First-principles data

Compound; Symmetry; Functional; Result
triclinic SrMn(PO4)2; P-1; r2SCAN+U; mean spins with what they induce (Mn) 3 μB
monoclinic SrNiReO6; C2; r2SCAN+U; mean spins with what they induce (Ni) 1 μB
trigonal Ca3Fe3SbSi2O14; P321; r2SCAN+U; mean spins with what they induce (Fe) 5 μB
monoclinic InTiVCl6; C2/c; r2SCAN+U+rVV10; "mean spins with what they induce (Ti) 1 μB; mean spins with what they induce (V) 3 μB"
orthorhombic LaFeGa2; Cmcm; r²SCAN; mean spins with what they induce (Fe) 2.42 μB
monoclinic CaEu(OH)2I2; Cm; r2SCAN+U; mean spins with what they induce (Eu) 6.99 μB
PbNi(SeO3)2; Cmc21; r2SCAN+U; mean spins with what they induce (Ni) 2 μB
tetragonal Ti3WMn2; P4/mmm; r²SCAN; mean spins with what they induce (Mn) 2.03 μB